First-principles data

| Compound | Method | Remark | Result |
|---|---|---|---|
| BaTe₃(100) [P4̄2₁m] with a Ta(110) [Im3̄m] overlayer | r²SCAN+rVV10 with HSE06 band edges | this method failed a lab check: a barrier's change between two metals on one substrate | electron barrier height 1.07 eV; hole barrier height 0.310 eV |
| C2 BaTi2O5(001) on C2/c Bi2Se3O10(110) | r²SCAN+rVV10 with HSE06 band edges | - | valence band discontinuity ΔEv (positive if higher in BaTi₂O₅) 1.56 eV; conduction band discontinuity ΔEc (positive if higher in BaTi₂O₅) 0.434 eV |
| I41/amd HfSiO4(100) on F-43m InP(110) | r²SCAN+rVV10 with HSE06 band edges | - | valence band discontinuity ΔEv (positive if higher in HfSiO₄) -3.45 eV; conduction band discontinuity ΔEc (positive if higher in HfSiO₄) 2.46 eV |
| Pd₅B₂(201) [C2/c]/Li(110) [Im3̄m] stack | r²SCAN+rVV10 | - | work of interfacial separation 2.67 J/m2; minimum atom–atom distance between film and substrate 2.36 Å; contact potential difference Φ(Pd₅B₂) − Φ(Li) 1.59 eV |
| 1L SnO/Ag(111) | r²SCAN+rVV10 with HSE06 band edges | this method failed a lab check: a barrier's change between two contacts, against spectra | electron barrier height 1.35 eV; hole barrier height 2.64 eV |
| Lu₂O₃(110) [Ia3̄] with an Al(111) [Fm3̄m] overlayer, lattice match 4 | r²SCAN+rVV10 with HSE06 band edges | this method failed a lab check: a barrier's change between two metals on one substrate | electron barrier height 1.41 eV; hole barrier height 4.30 eV |
| C(0001) [P6₃/mmc]/ZnPtF₆(123̄2) [R3̄] stack | r²SCAN+rVV10 | this method failed a lab check: work of separation | work of interfacial separation 0.255 J/m2 |
| amorphous Hf2Ta2O9 on GaN | dielectric-dependent PBE0 | a learned potential made the glass | calculated gate dielectric bandgap 5.88 eV |
| PrOI(001) [P4/nmm]/FeAs₂(101) [Pnnm] stack | r²SCAN+rVV10 | - | work of interfacial separation 0.306 J/m2; minimum atom–atom distance between film and substrate 2.74 Å; interface dipole potential step ΔV -0.641 eV |
| PtSn(101̄0) [P6₃/mmc]/LaScO₃(100) [Pnma] stack | r²SCAN+rVV10 | this method failed a lab check: work of separation | work of interfacial separation 1.05 J/m2 |
| AuSn₄(110) [Ccce]/Zn(0001) [P6₃/mmc] stack | r²SCAN+rVV10 | - | work of interfacial separation 0.990 J/m2; minimum atom–atom distance between film and substrate 2.69 Å; contact potential difference Φ(AuSn₄) − Φ(Zn) 0.0289 eV |
| TiGe₂(010) [Fddd]/SrAu₂O₄(110) [I4₁/a] stack | r²SCAN+rVV10 | - | minimum atom–atom distance between film and substrate 1.79 Å; interface dipole potential step ΔV -0.526 eV |
| Zr₅Te₆(112̄0) [P3̄m1]/Sb₂Te₂Se(0001) [R3̄m] stack | r²SCAN+rVV10 | this method failed a lab check: work of separation | work of interfacial separation 0.649 J/m2 |
| Ni₃Ge(110) [Pm3̄m]/Ge₂ON₂(110) [Cmc2₁] stack | r²SCAN+rVV10 | - | minimum atom–atom distance between film and substrate 1.82 Å; interface dipole potential step ΔV -1.38 eV |
| P4/mmm MnPt(101) on R-3 La4Ti3O12(0001) | r²SCAN+rVV10 | - | minimum atom–atom distance between film and substrate 2.14 Å |
| 1L MoTe₂/Pb(111) | r²SCAN+rVV10 with HSE06 band edges | this method failed a lab check: a barrier's change between two contacts, against spectra | electron barrier height 0.499 eV; hole barrier height 0.877 eV |
| bilayer with MoSi₂N₄ on top of MoTe₂ | HSE06 with r²SCAN's spin-orbit shift | - | calculated energy gap of MoTe₂ 1.37 eV; calculated energy gap of MoSi₂N₄ 2.40 eV |
| C2/m NbSb2(001) on P63/mmc MnBi(10-10) | r²SCAN+rVV10 | - | work of interfacial separation 1.49 J/m2; minimum atom–atom distance between film and substrate 2.74 Å; contact potential difference Φ(NbSb₂) − Φ(MnBi) -0.650 eV |
| BaI₂(001) [Pnma]/WSe₂(0001) [P6₃/mmc] stack | r²SCAN+rVV10 | - | work of interfacial separation 0.242 J/m2; minimum atom–atom distance between film and substrate 3.48 Å; interface dipole potential step ΔV 0.322 eV |
| P-3m1 Sc2C(0001) on R-3m CdCN2(01-12) | r²SCAN+rVV10 | - | minimum atom–atom distance between film and substrate 2.19 Å; interface dipole potential step ΔV 0.475 eV |
| PtSi/InGaP₂(001) stack | DFT (r2SCAN) | - | specific interface energy γi 0.670 J/m2 |
| LaMg(110) [Pm3̄m]/ZnS(110) [F4̄3m] stack | r²SCAN+rVV10 | - | minimum atom–atom distance between film and substrate 2.86 Å; interface dipole potential step ΔV -1.16 eV |
| Ni/Ga₂AsSb(001) stack | r²SCAN with HSE06 band edges | this method failed a lab check: a barrier's change between two contacts on one III–V crystal; this method failed a lab check: a barrier's change between two nitrides or other such compounds on Si or Ge | electron barrier height 0.171 eV; hole barrier height 0.241 eV |
| Ra(100) [Im3̄m]/YSi₂(001) [I4₁/amd] stack | r²SCAN+rVV10 | - | work of interfacial separation 1.29 J/m2; minimum atom–atom distance between film and substrate 3.31 Å; contact potential difference Φ(Ra) − Φ(YSi₂) -2.18 eV |